Q: What does r2SCAN give for oxygen vacancy near the interface of (0001)-oriented GaN with Al2O3 (in a-Al2O3, 1.1 Å from interface 1 with the Ga face (0001) of GaN, bonded to 2 Al and 1 Ga) (remark: one site in one model; shallow levels aren't counted; includes a wider rearrangement of the stack; a lower structure may be missing)?
A: The stable charge state at the VBM of GaN is 2 e and the stable defect charge state at EF = EC of GaN is 0.00 e.